We ran transition-state theory on rev-vdW-DF2//r2SCAN+rVV10 on HfCl4 adsorbed on a full inhibitor layer of aniline (bound by aniline + OH* → C6H6N* + H2O; 4.5 per nm²) on amorphous Al$_{2}$O$_{3}$ surface bearing 7.2 OH groups per nm² (1.11 nm² cell, gas at 10 Pa) (remark: not checked against measurements; one patch of a glass that a learned potential made; the slab has a lower form; with estimated vibrations) and found that its log10(equilibrium coverage) of the molecularly adsorbed species at 250 °C, as a fraction of sites and with reactions neglected is -10.5.